compound & system & method & remark & result \\
\hline
α-Ta(110)/cubic KMgF$_3$(100) interface & - & r2SCAN+rVV10 with HSE06 band edges & this method failed a lab check: a barrier's change between two metals on one substrate & n-type SBH 3.02 eV; p-type SBH 6.78 eV \\
defect chalcopyrite ZnAl$_2$Te$_4$(100)/zinc-blende ZnTe(100) heterojunction & - & r2SCAN+rVV10 with HSE06 band edges & - & VBO (film − the substrate) -0.27 eV; CBO (film − the substrate) -0.11 eV \\
crystalline W3VN4 on amorphous Al2O3 with 7 O/nm² between them & - & r²SCAN & a learned potential made the glass; this method failed its lab check & effective workfunction Φ$_{eff}$ 5.699 eV \\
Zr$_2$Pd/ZnTe(001) interface & - & r²SCAN & - & interface energy 0.23 J m-2 \\
Zr-terminated Zr$_2$SnC(0001)–In(101) interface & - & r2SCAN+rVV10 & - & ideal work of separation 3.03 J m-2; work of adhesion (capped at twice the metal surface energy) 1.03 J m-2; Young's contact angle 0 degrees; interfacial distance 2.43 Å \\
baddeleyite-structured ZrO$_2$(111)–Rh(001) interface & - & r2SCAN+rVV10 with HSE06 band edges & - & n-type SBH 1.88 eV \\
tetragonal AlInAs$_2$(001) [zincblende (100)] covered by cubic Ir(100) & - & r2SCAN+rVV10 & - & minimum interfacial distance 2.42 Å; interfacial dipole 1.83 eV \\
aluminum replacing silicon at the interface between ZrSi$_2$(010) and Si(001) & 0.42×10¹⁴ per cm² & r²SCAN & an idealized interface; this method failed its lab check & electron barrier change due to interface doping, Φ$_{Bn}$(doped) − Φ$_{Bn}$(clean) 0.02 eV \\
a-Si$_{0.9}$Lu$_{0.1}$O$_{1.95}$/Si gate stack & - & dielectric-dependent PBE0 & a learned potential made the glass; this method failed its lab check & computed E$_g$,ins 8.909 eV \\
SrSnO3/SrZrO3 on BaSnO3(001) & - & a dielectric-dependent hybrid + spin-orbit coupling & - & VBO (first layer − the second layer) -0.050 eV; computed band gap of the first layer 3.928 eV; computed band gap of the second layer 5.916 eV \\
interstitially incorporated Cl at the boundary between C49-TiSi$_2$(010) and the Si(001) substrate & 0.84×10¹⁴ per cm² & r²SCAN & another sort of site lies lower; an idealized interface; this method failed its lab check & electron barrier change due to interface doping, Φ$_{Bn}$(doped) − Φ$_{Bn}$(clean) 0.14 eV \\
ML antimonene/RuAl(110) interface & - & r2SCAN+rVV10 with HSE06 band edges & the sheet didn't stay whole; this method failed a lab check: a barrier's change between two contacts, against spectra & n-type SBH 0.87 eV; p-type SBH 0.599 eV \\
ReSi$_3$/a-ZrO$_2$ gate stack & - & r2SCAN with HSE06 band edges & a learned potential made the glass; doubtful & p-type SBH 4.078 eV \\
cubic ZrC(100)/rhombohedral InSe(0001) interface & - & r2SCAN+rVV10 with HSE06 band edges & this method failed a lab check: a barrier's change between two metals on one substrate & n-type SBH -0.22 eV; p-type SBH 1.34 eV \\
MoSi2-type TaNi$_2$(110) covered by tetragonal Pd$_4$Se(001) & - & r2SCAN+rVV10 & - & ideal work of separation 4.21 J m-2; minimum interfacial distance 2.44 Å; interfacial contact potential -0.10 eV \\
Pm-3m YPd3(111) on Fm-3m Al(111) & - & r2SCAN+rVV10 & - & ideal work of separation 3.07 J m-2; minimum interfacial distance 2.39 Å; interfacial contact potential 0.01 eV \\